DFT results

* amorphous HfO2 with 6.7 OH/nm², tetrakis(dimethylamido)hafnium adsorbed on a full inhibitor layer of imidazole (bound by imidazole + OH* → C3H3N2* + H2O; 3.3 per nm²), 1.19 nm² cell, gas at 10 Pa: transition-state theory on rev-vdW-DF2//r2SCAN+rVV10 (remark: not checked against measurements; one patch of a glass that a learned potential made; with estimated vibrations) log₁₀ of the equilibrium fractional surface coverage of the undissociated molecule at 250 °C, reactions excluded -6.6